Calculated properties

1. AgH$_{4}$WNS$_{4}$ [I-4, tetragonal]: rVV10 volume 17 Å³ per atom
2. tin ditelluride [Pnnm, orthorhombic]: HSE06 volume 37 Å³ per atom
3. neodymium osmium aluminum boride (NdOs$_{2}$Al$_{2}$B) [P4/mmm, tetragonal]: r2SCAN volume 17 Å³ per atom
4. ordered Mg$_{0.75}$Cd$_{0.25}$O [Pmmm, orthorhombic], uniaxial strain ε = +1.5% along [100]: HSE06 volume 10 Å³ per atom